We ran HSE06 on La4PdPSeS (space group P2/m) and found that its atomic volume is 27.4 Å³ per atom.

When AlCoMnTa (space group F$\bar{4}$3m) is calculated with MACE-MPA-0 (machine-learned potential), the atomic volume is 13.1 Å³ per atom.

We ran r2SCAN on BAl$_{4}$PSb$_{4}$ (space group Cm) and found that its atomic volume is 25.4 Å³ per atom.

When Sn$_{2}$CoLa$_{6}$ (space group P$\bar{6}$2m) is calculated with PBEsol, the atomic volume is 29.0 Å³ per atom.

We ran vdW-DF-cx on ordered Cd$_{0.25}$Hg$_{0.25}$Zn$_{0.5}$S$_{0.75}$Se$_{0.25}$ (space group Cm) and found that its atomic volume is 23.5 Å³ per atom.

We ran SevenNet-0 (machine-learned potential) on CoBaSi$_{2}$ (space group Pmmn) and found that its atomic volume is 20.3 Å³ per atom.

When ordered Cs$_{0.5}$K$_{0.25}$Rb$_{0.25}$Mg$_{0.5}$Cd$_{0.5}$Sb (space group Fmm2) is calculated with HSE06, the atomic volume is 35.6 Å³ per atom.

When BiRhSr (space group P2$_{1}$/m) is calculated with PET-MAD-S 1.6 (machine-learned potential), the atomic volume is 30.2 Å³ per atom.